DFT results

RPBE run on Au9K2Mg (Pmmm), (010) face finished: adsorption energy of whole O2 in RPBE = -0.63 eV
RPBE run on Au2Ni7Pd3 (P-1), (001) face finished: adsorption energy of whole O2 in RPBE = -0.22 eV
RPBE run on Ag2CsPdRbTe3 (Pbcm), (100) face finished: adsorption energy of whole O2 in RPBE = -0.47 eV
RPBE run on Hf8N9Sc2Sn2 (R-3m), (0001) face finished: adsorption energy of whole O2 in RPBE = -0.20 eV